First-principles data

## Cu<sub>2</sub>MgI<sub>4</sub> (copper magnesium iodide) (space group I-42m, tetragonal)
r2SCAN+rVV10 results
magnetic moment: 0.00 μB per atom

## Cd4ZnSe5 (space group R3m), (11-20) surface
r2SCAN+rVV10 results
surface energy: 0.45 J/m²

## Zn3MoO6 (space group P-421m)
hybrid DFT (HSE06) results
calculated band gap: 3.24 eV

## LiMgOF (space group P4/mmm), (001) surface
DFT (r2SCAN) results
surface energy: 0.62 J/m²

## Zr<sub>25</sub>Pd<sub>3</sub>Ge<sub>12</sub> (zirconium palladium germanide) (space group C2, monoclinic), without spin polarization
DFT (r2SCAN) results
formation energy: -0.78 eV per atom

## Pb2HfO6 (space group Pbcn), (210) surface
DFT (r2SCAN) results
surface energy: 1.22 J/m²

## BCN (space group Cc, monoclinic)
hybrid DFT (HSE06) results
calculated band gap: 1.86 eV

## SrEr<sub>2</sub>Se<sub>4</sub> (strontium erbium selenide) (space group Pnma, orthorhombic)
r2SCAN+rVV10 results
volume: 26.8 Å³ per atom

## Cs4NaSnWO3F9 (space group R3m), (01-15) surface
DFT (r2SCAN) results
surface energy: 0.23 J/m²

## Ba<sub>3</sub>Rh<sub>2</sub>O<sub>9</sub> (barium rhodium oxide) (space group P6<sub>3</sub>/mmc, hexagonal)
DFT (r2SCAN) results
largest atomic moment: 1.06 μB
magnetisation: 0.00 T
lead of parallel spins over the best other order: -82 meV per magnetic atom

## PbLu<sub>15</sub>W<sub>7</sub>TcO<sub>48</sub> (space group P1, triclinic)
the Bethe-Salpeter equation (on r2SCAN's bands) results
binding energy of the lowest singlet exciton by the Bethe-Salpeter equation: 0.836 eV
height of the lowest singlet exciton above the lowest triplet: 254.4 meV

## Sr<sub>2</sub>AlO<sub>3</sub>I (space group P4/nmm, tetragonal)
G0W0 from r2SCAN results
calculated band gap by G0W0: 5.19 eV

## TlIn<sub>7</sub>N<sub>8</sub> (thallium indium nitride) (space group P3m1, trigonal)
r2SCAN+rVV10 results
formation energy: -0.03 eV per atom

## LiLa4Au2As8 (space group P1)
DFT (r2SCAN) results
volume: 23.6 Å³ per atom

## Mg<sub>5</sub>In<sub>4</sub>Ga<sub>4</sub>Se<sub>17</sub> (magnesium indium gallium selenide) (space group I-4, tetragonal)
r2SCAN+rVV10 results
volume: 26.6 Å³ per atom

## Ga2Al7 (space group R-3m)
DFT (r2SCAN) results
magnetic moment: 0.00 μB per atom